Computed values

LAK on r²SCAN geometries run on amorphous InGaZnO_x (In/Ga/Zn molar ratio 2/1/3), Ga atom (bonded to 4 O; 2.91 Å from the defect) at interstitial H (charge +1; as a hydroxyl; nearest metals Ga at 2.2 Å, Zn at 2.4 Å, Zn at 2.6 Å, Ga at 2.9 Å and In at 2.9 Å) (remark: such values missed their lab check; a learned potential made the glass) finished: quadrupole coupling C_Q of ⁷¹Ga = 16.0 MHz
PBE0-D3(BJ) on r²SCAN+rVV10 geometries run on amorphous GeSe2 network, one H2 molecule, lowest-energy site in one cell, centered 3.4 Å from the nearest atom of the pristine glass, shortest contact H–Se 3.24 Å (remark: not checked against measurements; a learned potential made the glass) finished: solution energy (from the free gas, negative if bound) = -0.15 eV
LC-ωPBE-D3(BJ)/SMD//B3LYP-D4 run on cleavage of the Si–N bond of the silicon nitride cluster model Si(NH2)3-N(SiH3)2 by HCl in aqueous solution, adduct-free direct pathway, 1 M etchant as a preformed complex, 3 added explicit waters (remark: this method missed its lab check; another of the molecules may react from a side branch more easily; ωB97M-V's Si-N barriers are far below those from measured etch rates) finished: Gibbs energy barrier at 25 °C (largest rise from the reactants or any minimum reached first) = 84.7 kJ/mol, log10 of the Eyring rate per bond in s⁻¹ (25 °C, 1 mol/L of preassociated etchant) = -2.0
HSE run on diamond-cubic Ge (space group Fd-3m), Bi on Ge's site next to S on Ge's site, at the measured lattice, charge 0, spin 1/2, about Cs symmetry, nucleus: Ge with 4 Ge at 2.45 Å, 4.0 Å from the atom with the most spin, mean of 2 alike (remark: this charge is never the stable one; sensitive to the k-mesh) finished: net spin on the atom (in its Voronoi cell) = 0.040 electrons, net s spin on the atom (in its PAW sphere) = 0.007 electrons, net p spin on the atom (in its PAW sphere) = 0.014 electrons, net d spin on the atom (in its PAW sphere) = 0.002 electrons
r²SCAN with HSE06 band edges run on luzonite Ga3AlAs4 (space group P-43m), Au on Ga's site, an ordered alloy, with the pure elements as reservoirs (remark: not checked against measurements) finished: formation energy with Fermi level in mid gap = 2.24 eV, most stable charge with Fermi level in mid gap = -1 e
GGA-PBEsol run on single adatom of W on Cu(111) with one quarter of its top-layer sites taken by Mo (remark: not checked against measurements; the adatom is metastable, as it's lower once it enters or rearranges the surface; it may sink or react before it hops; the adatom is partly embedded, or the surface buckles under it; the added element's arrangement is assumed) finished: hopping diffusion barrier in the easiest direction = 0.238 eV, barrier for exchange with a surface atom = 0.666 eV
HISS run on Ge dangling bond with three Ge back-bonds in the near-interface region of Ge(110) covered by GeO2, 0.9 Å deep in Ge, measured from interface 1 (remark: one site in one model; the same calculation in HSE06 failed its lab check on Si and SiC) finished: effective correlation energy U (charge 0) = 0.54 eV
r²SCAN run on MoSi2 (space group I4/mmm), Mn migration by the vacancy mechanism, on Mo's site, paired with a vacancy of Mo (remark: not checked against measurements; may not be converged with the cell's size) finished: solute-vacancy binding energy (positive if they attract) = 0.10 eV
r²SCAN ΔSCF on r²SCAN+rVV10 geometries run on α-cristobalite SiO2(101) with 4.9 single silanols per nm², C atom (in C12H31AlN3; bonded to 3 H and C; 1.8 Å above the adsorbate-free surface's top heavy atom; one of 3 alike) of reacted Al(NEt2)3 (turned into C12H31AlN3 (with H from the slab, on O)), coverage 0.61 per nm² (remark: not checked against measurements; other products may be lower) finished: core-level C 1s binding-energy shift (relative to C bonded to 3 H and C in gaseous Al(NEt2)3) = 0.56 eV
HSE06 on r²SCAN geometries run on amorphous InGaZnO_x (In/Ga/Zn molar ratio 1/1/4), O atom (bonded to 1 Ga and 3 Zn; 3.51 Å from the defect) at interstitial H (charge -1; as H on metal; nearest metals Zn at 1.8 Å, Ga at 1.8 Å, Zn at 2.2 Å, Zn at 2.5 Å and Zn at 2.7 Å) (remark: such values missed their lab check; a learned potential made the glass; usually not the lowest form at this charge) finished: quadrupole coupling C_Q of ¹⁷O = 2.61 MHz
HSE run on beta-Ga2O3 (space group C2/m), Li on Ga's site next to Si on Ga's site, charge 0, spin 1/2, on the Ga site with 4 O at a mean 1.84 Å and the Ga site with 4 O at a mean 1.84 Å, about C1 symmetry, nucleus: Ga with 4 O at 1.83 to 1.87 Å, 3.34 Å from the atom with the most spin (remark: the isotropic part lacks core polarization) finished: isotropic ⁶⁹Ga hyperfine coupling a = -14.6 MHz, axial ⁶⁹Ga hyperfine coupling b (A∥ = a + 2b) = 0.48 MHz
r²SCAN run on B substituted at the Ta position in non-crystalline Ta50C25N25, site-averaged (remark: a learned potential made the glass) finished: Bader charge of B = 1.17 e, Bader volume of B = 5.2 Å³, magnetic moment of B = 0 μB, distance from B to its nearest atom = 1.54 Å